Calculated properties

Task: estimate the r2SCAN+SOC result for substitutional Zn on the Ag site (next to 8 Ag and 4 Cu) in Ag4Cu (I4/mmm) (1 out of 20).
Answer: density of electronic states g(E) within roughly 0.4 eV on either side of the Fermi level 0.247 states/eV per atom

Q: What does GGA-PBEsol give for a neutral Zn antisite on the Ca site in Ca2ZnNSb (P4/mmm) (calculated in a cell of 30 atoms)?
A: The density of electronic states g(E) within roughly 0.4 eV on either side of the Fermi level is 0.130 states/eV per atom.

Q: What does r2SCAN+rVV10 give for substitutional Mn on the Co site in LaCoIn5 (P4/mmm) (1 out of 4) (remark: doubtful)?
A: The density of electronic states g(E) within roughly 0.4 eV on either side of the Fermi level is 0.466 states/eV per atom, the spin polarization near the Fermi level is 4.38 %, the total spin magnetic moment of the cell is 2.225 μ_B and the largest single-site spin moment (m_max) is 3.766 μ_B.

Task: estimate the r2SCAN+SOC result for Ti3Co2Cu3 (P-62m).
Answer: density of electronic states g(E) within roughly 0.4 eV on either side of the Fermi level 0.629 states/eV per atom

Q: What does GGA-PBEsol give for Zr2Cu2Zn (P4/mbm)?
A: The density of electronic states g(E) within roughly 0.4 eV on either side of the Fermi level is 0.916 states/eV per atom.

Task: estimate the SOGGA result for MgScCu2 (Fm-3m).
Answer: density of electronic states g(E) within roughly 0.4 eV on either side of the Fermi level 0.630 states/eV per atom

Q: What does r²SCAN give for TiCo2Al5 (I4/mmm)?
A: The density of electronic states g(E) within roughly 0.4 eV on either side of the Fermi level is 0.429 states/eV per atom.

Task: estimate the HSE result for a neutral vacant Al site (site 5 of 5) in Ti3Ru8Al5 (I4mm) (calculated in a cell of 32 atoms).
Answer: density of electronic states g(E) within roughly 0.4 eV on either side of the Fermi level 0.581 states/eV per atom